First-principles data

FeCo4 (C2/m); PBEsol; net magnetization: 1.8 Bohr magnetons per atom; vs measured: Fe0.2Co0.8 (alloy): saturation moment per atom 1.95 μB
ZrWN2 (P-6m2, hexagonal), (11-20) surface, film thickness 3.6 Å; r²SCAN; density of states N(E) averaged over approximately E_F ± 0.2 eV: 0.457 states/eV per atom
In2Ga4As3P3 (Cm, monoclinic); r²SCAN; average volume per atom: 23 A^3/atom
bromargyrite (AgBr), (001) surface, film thickness 11.7 Å; PBE+D3(BJ); electron affinity χ: 4.5 eV; vs measured: AgBr (Fm-3m): electron affinity 3.5 eV (p-type)
TiNbC (P3m1), (11-20) surface, 7.6 Å film; PBEsol; density of states N(E) averaged over approximately E_F ± 0.2 eV: 0.825 states/eV per atom
ferroelectric LiTaO3, neutral antisite lithium on the tantalum sublattice, 40-atom cell, chemical potentials of the pure elements; TPSS (remark: doubtful: it includes the strain energy of another functional's geometry); defect formation energy: 13.6 eV
Mn2IrAu (P4/mmm, tetragonal), (110) surface, film thickness 5.9 Å; PBE (remark: not the ground state); net magnetization: 2.1 Bohr magnetons per atom
Ta2Nb2As4SbP3 (Cm, monoclinic); PBEsol; energy of mixing ΔE_mix (reference states: TaNbAs2P2 and TaNbAs2Sb2, both in space group Cm): 15.21 meV per atom
Hf4Zr3ScSi4Ge4 (Cm, monoclinic); SevenNet-l3i5 (machine-learned potential); bulk modulus: 130 GPa
Ta3NbP4 (C2, monoclinic); SCAN (remark: doubtful: it includes the strain energy of another functional's geometry); ΔH_f: -1.0 eV/atom
In4Ga2AsP2Sb3 (P1, triclinic); PET-MAD-S 1.6 (machine-learned potential); average volume per atom: 28 A^3/atom
WMoSi4 (Cmmm), (010) surface, 15.6 Å film; LDA; density of states N(E) averaged over approximately E_F ± 0.2 eV: 0.319 states/eV per atom
B1 LaTe, (110) surface, film thickness 9.0 Å; r²SCAN; γ_surf: 0.8 J m-2
NbWSi4 (Cmmm, orthorhombic), (100) surface, film thickness 4.6 Å; vdW-DF-cx; E_vac − E_F: 4.2 eV
Ta2NbAl9 (C2/m, monoclinic), neutral tantalum vacancy, 36-site supercell; PBE; density of states N(E) averaged over approximately E_F ± 0.4 eV: 0.194 states/eV per atom
K3Cl2Br (Immm), (001) surface, 20.7 Å film; PBE0@PBE; electron affinity χ: 0.9 eV